r2SCAN meta-GGA run on InRh₂Y₂ (Immm) finished: formation energy = -0.86 eV/atom
DFT (PBEsol) run on AuPd₂RhMg₄ (R3̄m), +1% [0001] uniaxial strain (remark: without LO-TO splitting) finished: highest zone-center phonon frequency = 299 cm-1
r2SCANh run on double perovskite InLiK₂F₆ finished: calculated smallest direct gap = 7.566 eV
MACE-MPA-0 (machine-learned potential) run on RuTiO₃ (R3̄) (remark: doubtful: it relaxed to a cell whose proportions differ from the given one's by over 8%; without LO-TO splitting) finished: highest zone-center phonon frequency = 548 cm-1
PET-MAD-S 1.6 (machine-learned potential) run on HfCd₂O₄ (C2/m), (001) biaxial strain, ε∥ = +2.25%, ε⊥ = 0 finished: lowest optical phonon at the zone centre (negative if imaginary) = 56.45 cm⁻¹
HSE06 hybrid DFT run on Ir₃Ru (I4/mmm) finished: volume = 13.8 Å³/atom
r2SCAN meta-GGA run on AlGa₂InAs₄ (Pmm2), (001) biaxial strain, ε = -0.8% finished: volume = 23.9 Å³/atom
r2SCAN+rVV10 run on TiAg₂BaF₈ (P2/m), (100) biaxial strain, ε = +0.75% finished: energy relative to the unstrained cell = 0.512 meV/atom, mean in-plane stress, positive in tension = 0.703 GPa
PET-MAD-S 1.6 (machine-learned potential) run on FrCs2I2Br (Cm) finished: formation energy = -1.93 eV/atom
rVV10 run on MoO₃-II, +1.5% axial strain along [001] at fixed cross-section (remark: without LO-TO splitting) finished: highest zone-center phonon frequency = 994 cm-1; vs experiment: unstrained MoO3 (Pnma): highest zone-centre phonon 996 cm⁻¹ (298 K, b_u Mo-O stretch, infrared)
HSE06 hybrid DFT run on MoN2 (P63/mmc), at 10 GPa finished: calculated band gap = 1.70 eV
PET-OMAD-S (machine-learned potential) run on Bi₂Al₂Sr (P6₃/mmc) finished: formation energy = -0.26 eV/atom